DFT results

When Ca6N2PSb [P4/mmm] (on the lattice of Ca6N2PAs) is calculated with DFT-PBEsol, the mean NN distance is 2.529 angstrom and the average distance from the Sb site to its 12 nearest neighbors is 3.351 angstrom.
We ran DFT-r2SCAN on Ba3HfO9Ti2 [Amm2] (+2.4% uniaxial strain along [001], other dimensions held) and found that its mean NN distance is 2.110 angstrom, its min. Ti–1NN distance is 1.843 angstrom and its maximum first-shell Ti–neighbour separation r_max is 1.985 angstrom.
We ran rev-vdW-DF2 on MoTe8W3 [P-6m2] (+2.4% uniaxial strain along [11-20], other dimensions held) and found that its mean NN distance is 2.734 angstrom, its min. W–1NN distance is 2.735 angstrom and its maximum first-shell W–neighbour separation r_max is 2.750 angstrom.
When Mo2SSe7W2 [Cm] (+1.5% biaxial strain in the (100) plane, other dimensions held) is calculated with PBE+D3(BJ), the mean NN distance is 2.508 angstrom, the min. W–1NN distance is 2.419 angstrom and the maximum first-shell W–neighbour separation r_max is 2.553 angstrom.
We ran DFT-PBE on Cs2NaLuCl6 [Fm-3m] (on the lattice of Cs2NaLaCl6) and found that its mean NN distance is 2.923 angstrom and its average distance from the Lu site to its 6 nearest neighbors is 2.627 angstrom.
We ran DFT-PBEsol on silver cobalt oxide [R-3m] (on the lattice of NaCoO2) and found that its mean NN distance is 2.010 angstrom and its average distance from the Ag site to its 6 nearest neighbors is 2.361 angstrom.
When CdHg3 [P6_3/mmc] is calculated with DFT-PBE (remark: doubtful), the mean NN distance is 3.275 angstrom, the unit cell dimension a is 6.592 angstrom and the average distance from the Hg site to its 12 nearest neighbors is 3.314 angstrom.
We ran DFT-PBE on AlCuSSe [R3m] (-2.25% biaxial strain in the (11-20) plane, other dimensions held) and found that its mean NN distance is 2.266 angstrom, its min. Se–1NN distance is 2.464 angstrom and its maximum first-shell Se–neighbour separation r_max is 2.479 angstrom.
When geikielite (magnesium metatitanate) [R-3] (-3% uniaxial strain along [11-20], other dimensions held) is calculated with DFT-PBEsol, the mean NN distance is 1.881 angstrom, the min. Mg–1NN distance is 2.005 angstrom and the maximum first-shell Mg–neighbour separation r_max is 2.141 angstrom.
We ran PBE+D3(BJ) on As2Br2PtTa [Pm] (+1% uniaxial strain along [010], other dimensions held) and found that its mean NN distance is 2.581 angstrom, its min. Ta–1NN distance is 2.610 angstrom and its maximum first-shell Ta–neighbour separation r_max is 2.875 angstrom.
When HfWO5 [Pmc21] (on the lattice of TiWO5) is calculated with DFT-PBEsol, the mean NN distance is 1.845 angstrom and the average distance from the Hf site to its 4 nearest neighbors is 1.947 angstrom.
We ran DFT (LDA) on IrNbO8Ru2 [Cmm2] (+2% uniaxial strain along [001], other dimensions held) and found that its mean NN distance is 1.959 angstrom, its min. Ru–1NN distance is 1.926 angstrom and its maximum first-shell Ru–neighbour separation r_max is 2.057 angstrom.
We ran DFT-PBEsol on Sc3CoB2C2 [Imm2] (+1% biaxial strain in the (010) plane, other dimensions held) and found that its mean NN distance is 1.921 angstrom, its min. Co–1NN distance is 2.065 angstrom and its maximum first-shell Co–neighbour separation r_max is 2.083 angstrom.
When Ga3Al2As4Sb [R3m] (+1.6% biaxial strain in the (0001) plane, other dimensions held) is calculated with DFT-PBEsol, the mean NN distance is 2.489 angstrom, the min. Ga–1NN distance is 2.468 angstrom and the maximum first-shell Ga–neighbour separation r_max is 2.656 angstrom.
When zinc blende cadmium(II) sulfide (+3% biaxial strain in the (001) plane, other dimensions held) is calculated with DFT-PBE, the mean NN distance is 2.618 angstrom, the min. S–1NN distance is 2.618 angstrom and the maximum first-shell S–neighbour separation r_max is 2.618 angstrom.
We ran DFT-PBE on lithium metathiogermanate [Cc] (+1.12% shear strain between [001] and [010]) and found that its mean NN distance is 2.281 angstrom, its min. S–1NN distance is 2.184 angstrom and its maximum first-shell S–neighbour separation r_max is 2.622 angstrom.